According to HSE06-D3(BJ)//r2SCAN+rVV10, the etch step (*O)2SiF2 + F(g) → (*O)SiF3 + *O• (F• breaking the Si-O back bond, from the Si side) on a-SiO2 with 4.1 F/nm² (one Si at the site coordinated before the step to F at 1.56 and 1.58 Å and O at 1.60 and 1.61 Å, 1.45 nm² simulation cell) (remark: not checked against measurements; one patch of a glass that a learned potential made; one site of one small amorphous model; the surface is metastable, as it has a lower form) has an adsorption energy before reaction (negative if bound) of -0.16 eV, a reaction energy (from the separated reactants to the product) of -0.33 eV and a reaction energy (from the separated reactants to the product, at the best site found) of -0.76 eV.

According to r2SCAN+rVV10, the band of the symmetric Pt-O stretch of O bonded to three Pt (one mode per cell) at the reacting site after the step MoO2Cl2 → MoOCl2* + O* on bare platinum (111) substrate (1.1 nm² supercell) (remark: the product may have lower forms) has a mean length of the stretching bonds of 2.035 Å and a Cartesian force constant between the bond's two atoms (along the bond) of 8.1 eV/Å².

According to LC-ωPBE-D3(BJ)/SMD//B3LYP-D4, rupture of the silicon–carbon bond of the low-k organosilicate model compound Si(OH)3-CH3 by the F⁻ anion in an aqueous medium (1 additional explicit water molecule(s), etchant 1 mol/L, associative pathway) (remark: this method missed its lab check; with so few waters the separated reactants lie too high, so the etchant seems too reactive) has a Gibbs energy of the reactant complex relative to the separated reactants (25 °C) of -6.6 kJ/mol, a Gibbs energy of the first transition state relative to the separated reactants (Si-F forms, 25 °C) of 23.3 kJ/mol, a Gibbs energy of the intermediate relative to the separated reactants (adduct, 25 °C) of 17.7 kJ/mol, a Gibbs energy of the second transition state relative to the separated reactants (Si-C breaks and 2 H transfers, 25 °C) of 143.2 kJ/mol and a Gibbs energy of the product complex relative to the separated reactants (25 °C) of -84.0 kJ/mol.

At the r2SCAN ΔSCF level, an O atom (neighbours Ga at 1.85 Å (which has 4 O), Zn at 1.97 Å (4 O), Zn at 2.01 Å (4 O), Zn at 2.03 Å (3 O); 3.35 Å from the defect) at an O vacancy (charge 0; the missing O was bonded to 4 Zn; nearest metals Zn at 1.5 Å, Zn at 1.7 Å, Zn at 2.4 Å, Zn at 2.9 Å and Zn at 3.0 Å) in amorphous Ga-Zn oxide (Ga:Zn = 1:5) (remark: not checked against measurements; a learned potential made the glass; includes a lasting rearrangement of the glass) shows a core-level O 1s binding-energy shift (relative to its element's mean in the defect-free film) of 0.22 eV.

At the B2GP-PLYP-D3(BJ)//ωB97X-D3(BJ) level, cleavage of the Mo(CO)5–pyridine dative bond in gas-phase Mo(CO)5(py), giving Mo(CO)5 + pyridine (py: pyridine) (remark: not checked against measurements) shows a bond dissociation energy at 0 K of 1.59 eV.

At the transition-state theory on rev-vdW-DF2 level, a single Si adatom on 4H-SiC(0001), with one H on each top Si atom (remark: the same calculation in r2SCAN+rVV10 missed its lab check on barriers; the adatom is metastable, as it's lower once it enters or rearranges the surface; it has partly or wholly broken a bond of the surface; the prefactor is assumed, and may be tenfold off) shows a rate per path of hopping in the easiest direction (25 °C) of 3.5e-08 s⁻¹, a rate per path of hopping in the easiest direction (100 °C) of 0.00051 s⁻¹, a rate per path of hopping in the easiest direction (250 °C) of 31 s⁻¹ and a rate per path of hopping in the easiest direction (400 °C) of 15000 s⁻¹.

According to r²SCAN, a Ga atom (bonded to 4 O; 3.95 Å from the defect) at an O vacancy (charge +2; the missing O was bonded to 4 Ga; nearest metals Ga at 2.1 Å, Ga at 2.2 Å, Ga at 2.3 Å, Ga at 2.5 Å and Ga at 3.4 Å) in Ga2O3 with an amorphous structure (remark: such values missed their lab check; a learned potential made the glass) has a quadrupole coupling C_Q of ⁷¹Ga of 8.6 MHz and a field-gradient asymmetry η of 0.58.

At the r2SCAN with semicore states level, a Ga atom (bonded to 4 O at 1.82 to 1.88 Å) (the 3rd highest in coupling of 3 such) in amorphous In-Ga-Zn-O (In:Ga:Zn = 1:4:1) (defect-free quenched configuration #6) (remark: such values missed their lab check; a learned potential made the glass) shows a quadrupole coupling C_Q of ⁷¹Ga of -14.3 MHz.

At the r2SCAN+rVV10//rev-vdW-DF2 level, the reaction CH3C(CH2)CH3* → CH3C(CH2)CH2* + H* on Al-terminated Ni2Al3(10-11) (remark: the same calculation in rev-vdW-DF2 missed its lab check) shows an activation barrier from the adsorbed reactant of 1.25 eV and an energy of the transition state relative to the gas-phase reactant of -0.30 eV.

At the PBEsol level, the band of the symmetric C-H stretch of CH3 bonded to N (the higher in wavenumber of 2 such; 2 modes per cell) at the reacting site after the step Hf(NEtMe)4 → Hf(NEtMe)3* + NEtMe* on clean p(2×2)-reconstructed Ge(100) surface with asymmetric dimers (1.3 nm² supercell) (remark: another conformer than in r2SCAN+rVV10; the product may have lower forms) shows a harmonic wavenumber (intensity-weighted mean) of 2889 cm-1.

According to HSE06 on r2SCAN geometries, Mg-doped 3C-SiC (F-43m) with 6.25% of the Si sites substituted (3.0×10²¹ cm⁻³) (neutral dopants arranged periodically, fixed undoped r2SCAN cell, without spin-orbit interaction) (remark: not checked against measurements; unreliable, as the coarse k-mesh may polarize the carriers falsely; its carriers are neither clearly free nor bound) has a spin splitting of the conduction band edge (minority minus majority) of 0.015 eV.

At the r2SCAN ΔSCF level, the Se-Cu pair (Se_As–Cu_Ga) in zinc-blende gallium monoarsenide [F-43m] (charge -1, atom: As with 1 Cu at 2.35 Å and 3 Ga at 2.42 to 2.43 Å, 2.4 Å from the defect) (remark: such values missed their lab check; one k-point can split like atoms by about 0.3 eV) shows a core-level As 3d binding-energy shift (relative to the perfect crystal) of -0.69 eV, an initial-state part of the As 3d shift (relative to the perfect crystal) of -0.71 eV and a final-state (screening) part of the As 3d shift (relative to the perfect crystal) of 0.02 eV.

At the HSE06 on r2SCAN+rVV10 geometries level, polar orthorhombic (Pca21) HfO2 with Y on 12.5% of the cation sites and compensating vacancies on 3.12% of the O sites ((111) film at 0% biaxial strain, one quasi-random Hf28Y4O62 cell, uniform polarization reversal with the polar and spacer layers swapping roles) shows a calculated band gap (at the transition state) of 5.50 eV.

At the DD-PBE0 on HSE06 geometries level, the Y-Hf pair (Y_Zr–Hf_Zr) in monoclinic zirconium(IV) oxide [P21/c] (charge +1, spin 1, about C1 symmetry, nucleus: Zr with 7 O at 2.09 to 2.18 Å, 2.18 Å from the atom with the most spin) shows a net spin on the atom (in its Voronoi cell) of -0.033 electrons.

At the r2SCAN + Landauer transport level, the B-decorated Σ3(110) twist GB in bcc-W (at interstitial sites, 1.17 atoms nm⁻² of solute) (remark: this method missed its lab check on pure metals' clean boundaries; the functionals differ widely on the added resistance; may not be converged) shows a specific resistance added to the clean boundary's of -0.13 fΩ m², a specific resistance of 1.38 fΩ m², a mean electron reflection probability of 52.6 % and a Landauer conductance per area of 0.3811 ×10¹⁵ S/m².

According to rev-vdW-DF2, the reaction Ir(C2H4)2(acac)(g) → Ir(s) + 13/4 C2H4(g) + 2 CO(g) + 1/2 CH4(g) (acac: acetylacetonate) (remark: this method missed its lab check, putting depositions too far uphill) has an electronic reaction energy of 2.64 eV, a reaction free energy with each gas at 1 bar (200 °C) of -1.31 eV, a reaction free energy with each gas at 1 bar (300 °C) of -2.05 eV and a reaction free energy with each gas at 1 bar (400 °C) of -2.78 eV.

At the PBEsol level, an α-In2Se3-type monolayer of GaInS2Se (S-Ga-Se-In-S from the bottom) (relaxed from a polar start, fourfold metal below and sixfold above) (remark: not checked against measurements) shows a valence band maximum relative to the vacuum above of -6.411 eV and a conduction band minimum relative to the vacuum above of -5.989 eV.

At the r²SCAN level, the C-Be pair (C_N–Be_B) in zinc-blende boron nitride (charge -1, C3v symmetry, atom: the defect's C, with 3 B and 1 Be as neighbours) shows an on-site force constant (stiffest axis, with all other atoms held) of 43.4 eV/Å², an on-site force constant (middle axis, with all other atoms held) of 42.5 eV/Å² and an on-site force constant (softest axis, with all other atoms held) of 28.5 eV/Å².

At the DD-r2SCAN level, the vacancy-C pair (V_O–C_O) in alpha-aluminum(III) oxide [R-3c] (M_tot = 0 μ_B at q = +2, M_tot = 1 μ_B at q = +1, metastable state at q = +2) (remark: a lower electronic state was found; such values missed their lab check) shows a vertical emission energy if radiative (electron capture at charge +2) of 3.01 eV, a vertical photoionization energy (electron release from charge +1) of 8.09 eV, a vertical emission energy if radiative (hole capture at charge +1) of 2.06 eV and a vertical photoionization energy (hole release from charge +2) of 7.14 eV.

According to binary-encounter-Bethe (BEB) theory on Hartree-Fock orbitals with an ωB97M-V threshold, gaseous Hf(NMe2)3(O2CH) (name: tris(dimethylamido)(formato)hafnium) (remark: not checked against measurements) has a total electron-impact ionization cross section at 50 eV of 28.7 Å², a total electron-impact ionization cross section at 70 eV of 31.1 Å², a total electron-impact ionization cross section at 100 eV of 30.8 Å², a total electron-impact ionization cross section at 200 eV of 25.0 Å², a total electron-impact ionization cross section at 500 eV of 14.9 Å² and a total electron-impact ionization cross section at 1000 eV of 9.12 Å².

According to HISS, near-interface trivalent silicon (two Si back bonds, one O back bond), SiO2 on Si(001) (1.2 Å into the Si from interface 1, total charge +1, reaction: Si-H + H on an anion → bare Si + H2) (remark: one path at one site in one model; the reactants have a lower arrangement; the same calculation in HSE06 missed its lab check) has an energy of the initial state relative to the neutral dangling bond alone, H2 in the gas and a hole at the valence edge of Si of -0.91 eV.

According to HSE06 on r2SCAN geometries, an O atom (bonded to 3 In and 1 Zn; to 2 In and 2 Zn without the defect; 2.67 Å from the defect) at interstitial H (charge -1; as H on metal; nearest metals Zn at 1.6 Å, Zn at 2.2 Å, Zn at 2.7 Å, In at 2.8 Å and Zn at 3.0 Å) in amorphous In-Zn oxide (In:Zn = 2:1) (remark: such values missed their lab check; a learned potential made the glass; usually not the lowest form at this charge; includes a lasting rearrangement of the glass) has a quadrupole coupling C_Q of ¹⁷O of 3.01 MHz.

At the optB86b-vdW on r2SCAN geometries level, Ti migration by the vacancy mechanism in Ta2C [P-3m1] (on Ta's site, paired with a vacancy of Ta, rich limits set by the pure elements or spontaneous vacancies, ignoring other compounds) (remark: the same calculation in r2SCAN missed its lab check; diffusion in real samples may be far faster) shows an activation energy of diffusion with equilibrium vacancies (Ta-rich) of 8.58 eV and an activation energy of diffusion with equilibrium vacancies (C-rich) of 7.59 eV.

At the r²SCAN level, Co diffusion by exchange with a vacancy in ScAl [Pm-3m] (occupying the Sc lattice site, associated with a missing Sc atom) shows a Bader charge of Co (in the lowest state) of -1.98 e, a magnetic moment of Co (in the lowest state) of 1.28 μB, a relaxation volume (in the lowest state) of -21.2 Å³ and a shortest Co-Al distance (in the lowest state) of 2.55 Å.

According to r²SCAN, substitutional W on the Ga site (W_Ga) in Ga7AlAs8 [F-43m] (alloy with ordered site occupancy, 4a crystallographic site with 4 adjacent arsenic atoms, 2.46 Å away on average) (remark: this charge state isn't settled) has a distance from the W atom to its nearest neighbour, As (charge 0) of 2.44 Å and a displacement of the W atom from the lattice site (charge 0) of 0.03 Å.

At the optB88-vdW//rev-vdW-DF2 level, HBr on Al-terminated ZrAl3(110) with the ZrAl₃-type (D0₂₃) structure (remark: the same calculation in rev-vdW-DF2 missed its lab check on binding energies) shows a harmonic free energy of adsorption at 10 Pa (200 °C) of 0.66 eV, a harmonic free energy of adsorption at 10 Pa (300 °C) of 0.87 eV and a harmonic free energy of adsorption at 10 Pa (400 °C) of 1.07 eV.

According to HSE06 ΔSCF on r2SCAN+rVV10 geometries, a surface O atom (bonded to 2 H and 3 Mg; donating 2 H bonds to O; 0.3 Å above the adsorbate-free surface's top heavy atom) beside reacted WF6 (split into F5OW (with O from the slab, with no bond to the surface) and F (on Mg)) on hydroxylated MgO(111), with 13.1 bridging OH per nm² (coverage 1.09 per nm²) (remark: its lab check passed, but had no case like this; other products may be lower) has a core-level O 1s binding energy (from the vacuum level of the adsorbate-free surface, calibrated to one measured line) of 536.37 eV and a core-level O 1s binding-energy shift (relative to the substrate's own line) of 4.28 eV.

At the CCSD(T)//ωB97X-D3(BJ) level, the gas-phase dissociative electron attachment e⁻ + GaMe2(iBu) → GaMe2 + iBu⁻ (remark: not checked against measurements) shows a thermochemical threshold energy at 0 K of 3.08 eV.

At the HSE06 ΔSCF level, a Si atom (bonded to 1 F at 1.59 Å, 1 O at 1.63 Å and 2 Si at 2.32 to 2.33 Å; bonded to the added F; 0.6 Å into the Si from the Si/SiO2 interface at the channel's lower face) at a Si dangling bond (backed by two Si and one O) with added F (charge 0; at the Si/SiO2 interface at the channel's lower face) in a stack of HfO2/SiO2/Si(001) stack (model 2) (remark: atoms' shifts narrowly missed their lab check; one small model of the interface; the frozen core made Si's shifts 12% too large in test molecules) shows a core-level Si 2p binding-energy shift (relative to the mean line inside the Si without the defect) of 1.77 eV.

According to LAK on r2SCAN geometries, an O atom (bonded to 1 Ga and 3 Zn; to 1 Ga and 2 Zn without the defect; 3.22 Å from the defect) at interstitial H (charge -1; as H on metal; nearest metals Zn at 1.6 Å, Zn at 2.0 Å, Zn at 2.4 Å, Ga at 2.5 Å and Ga at 2.9 Å) in a-GaZnO (Ga:Zn = 1:2) (remark: such values missed their lab check; a learned potential made the glass; usually not the lowest form at this charge; includes a lasting rearrangement of the glass) has a quadrupole coupling C_Q of ¹⁷O of 3.42 MHz.

At the ωB97M-V/SMD//B3LYP-D4 level, the third transition state in the aqueous cleavage of the Si-O bond of Si(OH)3-OAs(OH)2 (a cluster model of arsenic-doped oxide) by HF with HCl (3 further explicit waters, etchant at 1 mol/L, its parts already together, associative path; at this point: H transfer) shows a Si-O Wiberg bond order (bond to the leaving group) of 0.42, an intrinsic atomic orbital charge on the central Si of 1.94 e and an intrinsic atomic orbital charge on the leaving O of -0.78 e.

At the r²SCAN level, an In vacancy with added H near the interface of amorphous HfO2 on amorphous In2O3 (0.8 Å into the amorphous In2O3 from interface 1) (remark: one site in one model; not checked against measurements) shows a passivation reaction energy (negative if exothermic) exchanging atoms with H2 molecules (Fermi level at mid-gap of amorphous In2O3) of -2.46 eV.